Computed values

compound & symmetry & method & remark & mixing energy relative to TiSi$_{2}$ and TiGe$_{2}$ in the P6222 structure [meV per atom] \\
\hline
Ti$_{3}$Si$_{5}$Ge & No. 5 & vdW-DF-cx & doubtful: it includes the strain energy of another functional's geometry & 12.35 \\